| formula | system | theory | remark | Zr 3d5/2 BE (vs. E_vac of the adsorbate-free surface, one-point calibration to experiment) [eV] |
|---|---|---|---|---|
| bare, unpassivated (-111) surface of the monoclinic polymorph of ZrO2 | surface Zr atom (bonded to 5 O, and to O of the adsorbate; 1.0 Å below the adsorbate-free surface's top heavy atom) beside reacted tBuOH (split into C4H9O (on Zr) and H (on O)), adsorbate coverage of 0.75 per nm² | HSE06 ΔSCF on r2SCAN+rVV10 geometries | its lab check passed, but had no case like this; its calibration, in a metal, may not carry over; other products may be lower; less sure for a transition metal in a compound | 186.63 |